Computed values

When LaGeSi (Immm, orthorhombic) is calculated with DFT (r2SCAN), the mean Bader charge (La) is 1.45 e, the mean Bader charge (Ge) is -0.86 e and the mean Bader charge (Si) is -0.59 e.